* Al2 Co1 Cu1 Ir2 V2 (space group P-4m2, tetragonal): r2SCAN occupation n_3d per V atom 3.9, barycentre of the filled part of the V 3d band referenced to the Fermi energy -2.50 eV, occupation n_3d per Co atom 7.8, barycentre of the filled part of the Co 3d band referenced to the Fermi energy -2.55 eV, occupation n_5d per Ir atom 8.0, barycentre of the filled part of the Ir 5d band referenced to the Fermi energy -3.95 eV